Calculated properties

Task: estimate the rev-vdW-DF2 result for Pt(CH3)2* → Pt(CH3)* + CH3* on Si-terminated PtSi(011) (lattice parameters b < a < c) (remark: this method puts whole depositions too far uphill; a pose with a barely broken bond is lower).
Answer: ΔEr (each adsorbed species calculated separately) -0.85 eV

Task: estimate the ωB97M-V//r2SCAN+rVV10 result for the reaction O-H* + HfCpCl3 → O-Hf(C5H5)Cl2* + HCl (HfCpCl3 = trichloro(cyclopentadienyl)hafnium) at a full inhibitor layer of bis(dimethylamino)dimethylsilane (bound by SiMe2(NMe2)2 + H* → SiC4H12N* + C2H7N; 1.7 per nm²), less one molecule per cell, on amorphous HfO2 with 6.7×10¹⁴ OH/cm² (1.19 nm² cell) (remark: not checked against measurements; one patch of a glass that a learned potential made).
Answer: energy change of reaction from isolated reactants to adsorbed products -0.89 eV

Q: What does HSE06-D3(BJ)//r2SCAN+rVV10 give for the etch step (*N)2SiF2 + HF(g) + iPrOH(g) → (*N)SiF3 + *NH + CH3(CH(CH3)(OH))(g) (HF breaking the Si-N back bond, with iPrOH as the proton's relay; once the site has reacted with 1 HF; the site also has a dative bond to *NH2) on β-Si3N4(0001) with 6.0 × 10¹⁴ NH2/cm² and 6.0 × 10¹⁴ NH/cm² (1.50 nm² cell) (remark: not checked against measurements; other bonds change too)?
A: The reaction energy ΔE at the most favourable site found (isolated reactants to isolated products) is -1.24 eV.

Task: estimate the ωB97M-V//r2SCAN+rVV10 result for the reaction BuSH → SBu* + H* (by S-H scission, opening one of the surface's Si-O bonds; BuSH = butanethiol) on α-cristobalite SiO2(101) with 4.9 OCH3 per nm² (1.63 nm² cell) (remark: not checked against measurements).
Answer: ΔE, separated reactants → adsorbed products, annealed surface 1.01 eV

Q: What does optB88-vdW//rev-vdW-DF2 give for CH2CHCHCH* dissociation to CHCHCHCH* + H* at the (110) surface of molybdenum (remark: not checked against measurements)?
A: The ΔEr (each adsorbed species calculated separately) is -0.59 eV.

Q: What does RPBE//r2SCAN+rVV10 give for the reaction SiHSiH3(g) + H* → SiH2(SiH3)* (insertion in a surface bond) at a surface Si atom at a step's edge on H-covered Si(001)-2×1 with unrebonded SB steps (4.73 nm² cell) (remark: not checked against measurements; a structure isn't fully relaxed)?
A: The reaction energy with the separated reactants as the zero of energy, to the product is -1.80 eV.

Q: What does rev-vdW-DF2 give for CO2(ads) → CO(ads) + O(ads) on Rh(111) at an O precoverage of 6.0 nm⁻² (1.01 nm² cell) (remark: not checked against measurements)?
A: The ΔEr (each adsorbed species calculated separately) is -0.09 eV.

Q: What does optB88-vdW//rev-vdW-DF2 give for cyclo[C(C(C)(CH2))CHCHC(CH2)CHCH](ads) + O(ads) → cyclo[C(C(C)(CH))CHCHC(CH2)CHCH](ads) + OH(ads) on Ru(0001) (remark: not checked against measurements)?
A: The ΔEr (each adsorbed species calculated separately) is 0.98 eV.

Task: estimate the RPBE//rev-vdW-DF2 result for cleavage of fluorine from surface-bound SiF3, with SiF2 and F both staying adsorbed, on Mo5Si3(110) terminated by silicon (remark: not checked against measurements).
Answer: ΔEr (each adsorbed species calculated separately) 0.12 eV

Task: estimate the r2SCAN+rVV10//rev-vdW-DF2 result for CH2C(CH2)NH2* dissociation to CH2C(CH2)NH* + H* at the (111) surface of copper (remark: not checked against measurements).
Answer: ΔEr (each adsorbed species calculated separately) 0.45 eV

Q: What does rev-vdW-DF2 give for the reaction Mo(OH)* → MoO* + H* on Si-terminated Mo3Si(110) (remark: this method puts whole depositions too far uphill)?
A: The ΔEr (each adsorbed species calculated separately) is -0.03 eV.

Q: What does r2SCAN+rVV10//rev-vdW-DF2 give for the reaction Al(CH3)2Cl* + ScBr3* → Al(CH3)2BrCl* + ScBr2* on Al/Sc-terminated Al3Sc(111) (remark: this method puts whole depositions too far uphill)?
A: The ΔEr (each adsorbed species calculated separately) is 1.14 eV.

Q: What does r2SCAN+rVV10 give for the reaction Zr(NMe2)4 → C8H23N4Zr* + H* (by C-H scission; Zr(NMe2)4 = tetrakis(dimethylamido)zirconium) at a full inhibitor layer of aniline (bound by aniline → C6H6N* + ½ H2; 2.0 per nm²), less one molecule per cell, on pristine W(110) (1.48 nm² cell) (remark: not checked against measurements)?
A: The energy change of reaction from isolated reactants to adsorbed products is -3.98 eV.

Task: estimate the RPBE//r2SCAN+rVV10 result for the reaction Cl* + H* → HCl(g) (recombinative desorption) at two neighbouring rebonded atoms at a step's foot (Ge-Cl and Ge-H) on stepped Si(001)-(2×1) with rebonded SB steps, Cl-terminated except at the reaction site (4.73 nm² cell) (remark: not checked against measurements; a state with two lone dangling bonds may have a lower, spin-polarized form).
Answer: reaction energy with products at infinite separation 1.79 eV, pre-desorption reaction energy (to adsorbed products) 1.57 eV and E_des (product) 0.22 eV

Q: What does optB88-vdW//rev-vdW-DF2 give for the step in which adsorbed CCHCH2CCCHCHC and adsorbed O react to give adsorbed CCHCHCCCH2CC and adsorbed OH on Ir(211) (remark: not checked against measurements)?
A: The ΔEr (each adsorbed species calculated separately) is 0.23 eV.

Q: What does rev-vdW-DF2 give for the reaction HCl* → Cl* + H* on Si-terminated tetragonal MoSi2(112) precovered with 3.2 CH per nm² (1.24 nm² cell) (remark: not checked against measurements)?
A: The ΔEr (each adsorbed species calculated separately) is -2.11 eV.

Task: estimate the optB88-vdW//rev-vdW-DF2 result for the reaction Al(Me-amd)I2* → Al(Me-amd)I* + I* on Al/Ni-terminated NiAl(110) (Me-amd: N,N'-dimethylacetamidinate) (remark: this method puts whole depositions too far uphill).
Answer: ΔEr (each adsorbed species calculated separately) -0.27 eV

Task: estimate the rev-vdW-DF2 result for the surface reaction AlHCl2* → AlHCl* + Cl* on the Al-terminated γ-TiAl(110) surface (remark: this method puts whole depositions too far uphill).
Answer: ΔEr (each adsorbed species calculated separately) 0.30 eV

Q: What does rev-vdW-DF2 give for the dissociation of cyclo[CCHCH2CHCHCHCHCH]* into cyclo[CCCH2CHCHCHCHCH]* and H* on the Si-terminated IrSi(011) surface (axes b < a < c) (remark: not checked against measurements)?
A: The ΔEr (each adsorbed species calculated separately) is 0.11 eV.

Q: What does RPBE//rev-vdW-DF2 give for cleavage of hydrogen from surface-bound CH2C(CH)NCH, with CHC(CH)NCH and H both staying adsorbed, on CoSi2(111) terminated by silicon (remark: not checked against measurements)?
A: The ΔEr (each adsorbed species calculated separately) is 0.45 eV.

Task: estimate the optB88-vdW//rev-vdW-DF2 result for the reaction C2H2* → 2 CH* on Hf/N-terminated HfN(100) (remark: not checked against measurements; the program warned about an electronic state).
Answer: ΔEr (each adsorbed species calculated separately) 1.70 eV

Task: estimate the RPBE//rev-vdW-DF2 result for the reaction Ti(CH3CH(CH3)OH)(CH3CH(CH3)O)3(NH2)* → Ti(CH3CH(CH3)O)3(NH2)* + CH3CH(CH3)OH* on N/Ti-terminated TiN(100) (remark: this method puts whole depositions too far uphill).
Answer: ΔEr (each adsorbed species calculated separately) -0.32 eV

Task: estimate the RPBE//rev-vdW-DF2 result for CCHCHCHCCHC(a) → CCHCHCHC(a) + CHC(a) on the nickel (111) surface (remark: not checked against measurements).
Answer: ΔEr (each adsorbed species calculated separately) -0.55 eV

Q: What does r2SCAN+rVV10 give for the reaction Si-O + H2 → Si-H + H-O of one molecule with one Si-O bond in amorphous organosilicate dielectric (SiCOH) averaging 0.33 methyl groups per silicon atom (simulated as Si30C10O55H30) (mean over 3 typical bonds) (remark: this method missed its lab check on reaction energies; the glass is a bond-switching model)?
A: The energy of reaction from the separated gas molecule and glass, negative when energetically favored is 1.40 eV.